Computed values

Q: What does r2SCAN meta-GGA give for the (001) facet of Ca2ScGaO5 [Pnma]?
A: The E_vac − E_VBM is 6.07 eV.

Q: What does r2SCAN meta-GGA give for the (011) facet of CdIn3GeN5 [C2221]?
A: The E_vac − E_VBM is 5.36 eV.

Task: estimate the r2SCAN meta-GGA result for the (010) facet of K3Gd(BO3)2 [Pnma].
Answer: E_vac − E_VBM 3.17 eV

Q: What does r2SCAN meta-GGA give for the (11-20) surface of LiCuZnTe2 [R3m]?
A: The E_vac − E_VBM is 4.33 eV.

Task: estimate the r2SCAN meta-GGA result for the (401) facet of Mg5Zn2O7 [C2/m].
Answer: E_vac − E_VBM 4.70 eV

Q: What does r2SCAN meta-GGA give for the (001) facet of Ba5Sn2O9 [C2/m]?
A: The E_vac − E_VBM is 3.41 eV.

Q: What does r2SCAN meta-GGA give for the (001) facet of barium digermanate [Cmce]?
A: The E_vac − E_VBM is 5.03 eV.

Task: estimate the r2SCAN meta-GGA result for the (001) facet of Cu2BeGeS4 [I-42m].
Answer: E_vac − E_VBM 4.70 eV

Q: What does r2SCAN+rVV10 give for the (0001) facet of LiTlBaMgCrO4(PO4)2 [P-3] (NSP calculation)?
A: The E_vac − E_VBM is 9.21 eV.

Q: What does r2SCAN+U+rVV10 give for the (001) facet of copper(II) metavanadate [P-1]?
A: The E_vac − E_VBM is 8.37 eV.

Q: What does DFT (PBEsol) give for the (10-10) facet of Cd3Ga3SbSi2O14 [P321]?
A: The E_vac − E_VBM is 7.09 eV.

Task: estimate the r2SCAN+rVV10 result for the (010) surface of Cs2LiAlAsP [Pbam].
Answer: E_vac − E_VBM 1.36 eV

Task: estimate the r2SCAN meta-GGA result for the (0001) facet of InGaO3 [R-3].
Answer: E_vac − E_VBM 7.06 eV

Task: estimate the r2SCAN meta-GGA result for the (100) facet of HgScAlSiO6 [C2].
Answer: E_vac − E_VBM 6.68 eV

Q: What does r2SCAN+rVV10 give for the (100) facet of diniobium pentoxide [C2/m]?
A: The E_vac − E_VBM is 7.64 eV.
Experimentally, Nb2O5 (phase not stated) has an ionisation energy of 7.79 eV.

Q: What does r2SCAN meta-GGA give for the (210) surface of MoO3 [Pmc21]?
A: The E_vac − E_VBM is 8.89 eV.
In experiments on MoO3 (Pnma), the ionisation energy is 9.5 eV.

Task: estimate the r2SCAN meta-GGA result for the (101) facet of thorium diphosphate [P21].
Answer: E_vac − E_VBM 7.62 eV

Q: What does r2SCAN+rVV10 give for the (0001) surface of AgAlP2S6 [P-31c]?
A: The E_vac − E_VBM is 6.07 eV.

Task: estimate the r2SCAN meta-GGA result for the (001) facet of Rb2ZnH4 [Pnma].
Answer: E_vac − E_VBM 4.24 eV

Q: What does r2SCAN+rVV10 give for the (010) surface of Ga2Al3Sb5 [Imm2]?
A: The E_vac − E_VBM is 5.03 eV.

Q: What does r2SCAN meta-GGA give for the (0001) facet of Mg2In2N3 [P-3m1]?
A: The E_vac − E_VBM is 3.26 eV.

Task: estimate the r2SCAN meta-GGA result for the (001) facet of LuHfTaN4 [Pnma].
Answer: E_vac − E_VBM 5.21 eV

Q: What does r2SCAN meta-GGA give for the (001) facet of Hg2CdZnS4 [P-4]?
A: The E_vac − E_VBM is 5.98 eV.

Task: estimate the r2SCAN+rVV10 result for the (201) surface of Hg2Cd2TeSe3 [C2].
Answer: E_vac − E_VBM 5.58 eV

Q: What does r2SCAN+rVV10 give for the (001) facet of uranyl metaborate [C2/c]?
A: The E_vac − E_VBM is 8.29 eV.

Q: What does r2SCAN meta-GGA give for the (100) facet of ZnTeO4 [P4/m]?
A: The E_vac − E_VBM is 7.65 eV.

Q: What does r2SCAN meta-GGA give for the (100) surface of Na2SiS3 [Cmc21]?
A: The E_vac − E_VBM is 5.09 eV.

Task: estimate the r2SCAN meta-GGA result for the (131) facet of Ca5Sn2 [Cccm].
Answer: E_vac − E_VBM 2.23 eV

Q: What does r2SCAN+rVV10 give for the (001) facet of K2NiF4-type dicalcium germanate?
A: The E_vac − E_VBM is 4.73 eV.

Task: estimate the r2SCAN meta-GGA result for the (100) facet of BaPbSe2 [Fd-3m].
Answer: E_vac − E_VBM 4.44 eV

Q: What does r2SCAN+rVV10 give for the (001) surface of Cs2LiAlAs2 [P-4m2]?
A: The E_vac − E_VBM is 1.15 eV.

Q: What does r2SCAN meta-GGA give for the (10-14) facet of ZnGe(BO3)2 [R-3]?
A: The E_vac − E_VBM is 7.58 eV.